Computed values

Within HSE, the (001) surface of ScHf4N4 in No. 87 (6.7 Å slab) (remark: doubtful: it includes the strain energy of another functional's geometry) is found to have an E_surf of 1.59 J/m². The (110) surface of FrCuAs in No. 12 (11.9 Å slab) was studied in GGA-PBEsol, where its E_surf equals 0.62 J/m². Within mBEEF, the (11-20) surface of AlNbC2 in No. 166 (7.8 Å slab) (remark: doubtful: it includes the strain energy of another functional's geometry) is found to have an E_surf of 2.77 J/m². Within r²SCAN, the (100) surface of TaMo8 in No. 139 (9.4 Å slab) is found to have an E_surf of 3.57 J/m². Within r2SCAN+SOC, the (11-20) surface of Hf3C2 in No. 166 (9.8 Å slab) (remark: doubtful: it includes the strain energy of another functional's geometry) is found to have an E_surf of 3.01 J/m². The (001) surface of MgAgF4 in P21/c (8.1 Å film) was studied in r2SCAN+SOC (remark: doubtful: it includes the strain energy of another functional's geometry), where its E_surf equals 0.61 J/m². Within N12, the (110) surface of Ag4CuAl3 in No. 10 (9.8 Å slab) (remark: doubtful: it includes the strain energy of another functional's geometry) is found to have an E_surf of 0.96 J/m². Within HSE, the (001) surface of Cu2HfSSe2 in C2/m (13.3 Å film) is found to have an E_surf of 0.31 J/m². Within r2SCAN+D3(BJ)-ATM, the (10-11) surface of SrOs2O6 in No. 162 (10.2 Å slab) is found to have an E_surf of 0.87 J/m². Within r2SCAN+SOC, the (001) surface of TaSn in No. 198 (13.5 Å slab) is found to have an E_surf of 1.44 J/m². Within r²SCAN, the (110) surface of Mn3Au4 in No. 139 (11.7 Å slab) (remark: not the ground state) is found to have an E_surf of 1.01 J/m². Within PBEsol+D3, the (11-20) surface of InBP2 in No. 156 (3.6 Å slab) (remark: doubtful: it includes the strain energy of another functional's geometry) is found to have an E_surf of 0.37 J/m². The (001) surface of NbPtSi in No. 62 (11.0 Å slab) was studied in LDA (remark: doubtful: it includes the strain energy of another functional's geometry), where its E_surf equals 2.71 J/m². Within r²SCAN, the (001) surface of RuAl2 in No. 139 (16.8 Å slab) is found to have an E_surf of 1.78 J/m². The (001) surface of BaPtIn2 in Cmcm (12.0 Å film) was studied in GGA-PBEsol, where its E_surf equals 0.87 J/m². The (11-20) surface of Sr2PtAl in No. 160 (10.8 Å slab) was studied in MS-B86bl (remark: doubtful: it includes the strain energy of another functional's geometry), where its E_surf equals 0.63 J/m².